r2SCAN shifted to the HSE06 gap gives monoclinic BaO₄Sr (No. 12) a refractive index at 589 nm (along b) of 1.76, a refractive index at 589 nm (nearly perpendicular to the ab plane) of 1.76 and a refractive index at 589 nm (at 9° from a) of 1.91. r2SCAN shifted to the HSE06 gap predicts that benitoite-type BaO₉Si₄ has a refractive index at 589 nm (across c) of 1.65 and a refractive index at 589 nm (along c) of 1.64. r2SCAN shifted to the HSE06 gap + SOC gives triclinic C₁₂H₁₂BIN₈Pb (No. 2) a refractive index at 589 nm (at 26° from c) of 1.81, a refractive index at 589 nm (at 51° from b) of 1.84 and a refractive index at 589 nm (at 42° from b) of 1.92. r2SCAN+rVV10 shifted to the HSE06 gap gives YCuSnTe3 (Pnma) a refractive index at 589 nm (along a) of 5.05, a refractive index at 589 nm (along b) of 5.20 and a refractive index at 589 nm (along c) of 5.11. r2SCAN+rVV10 shifted to the HSE06 gap predicts that VP2O4Cl7 (P-1) has a refractive index at 589 nm (at 48° from b) of 1.79, a refractive index at 589 nm (nearly perpendicular to the ab plane) of 1.90 and a refractive index at 589 nm (at 32° from a) of 1.93. r2SCAN shifted to the HSE06 gap predicts that monoclinic lanthanum magnesium hafnium oxide (La₈MgHf₄O₂₀) (No. 6) has a refractive index at 589 nm (along b) of 1.80, a refractive index at 589 nm (at 44° from c) of 2.14 and a refractive index at 589 nm (at 45° from a) of 2.39. r2SCAN shifted to the HSE06 gap predicts that tetragonal sodium copper indium sulfide (NaCuIn₂S₄) (No. 82) has a refractive index at 589 nm (across c) of 2.71 and a refractive index at 589 nm (along c) of 2.55. r2SCAN+U+rVV10 shifted to the HSE06 gap gives trigonal rubidium lithium manganese chloride (Rb₃LiMn₂Cl₈) (No. 164) a refractive index at 589 nm (across c) of 1.65 and a refractive index at 589 nm (along c) of 1.68.